Computed values

crystal & system & theory & remark & adsorption energy difference from the bare surface (positive if weaker) [eV] \\
\hline
atomic H on CO-precovered Ru(0001) (3.8 CO/nm²) & cell cross-section 1.59 nm^2 & r²SCAN+rVV10//rev-vdW-DF2 & the same calculation in rev-vdW-DF2 missed its lab check on clean surfaces; the clean surface's cell may differ in width & 0.07 \\
SiCl on Mo(110) with 16.9 preadsorbed Si atoms per nm² & cell cross-section 1.12 nm^2 & rev-vdW-DF2 & this method missed its lab check on clean surfaces; the surface itself rearranges; an adsorbed state may be short-lived & 1.32 \\